Simulation summary

crystal; space group; method; ν of the strongest IR band [cm^-1]; integrated intensity of the strongest infrared absorption band [km/mol]; infrared intensity sum [km/mol]; highest polar LO phonon frequency [cm^-1]
LiBiF6 (lithium hexafluorobismuthate); No. 148; DFT (r2SCAN); 320; 472; 1750; 601